First-principles data

[HISS + one-dimensional multiphonon theory with HSE06 coupling] baddeleyite-type hafnium oxide, interstitial rhodium atom, net spin 1 μB at charge +4 and 0 μB at charge +3 (remark: an unsure charge correction; the host also self-traps holes; the repulsion is overstated; such values missed their lab check badly, and real capture can be far faster): hole-capture cross section of the +3 charge state at 300 K, direct multiphonon process = 2e-22 cm²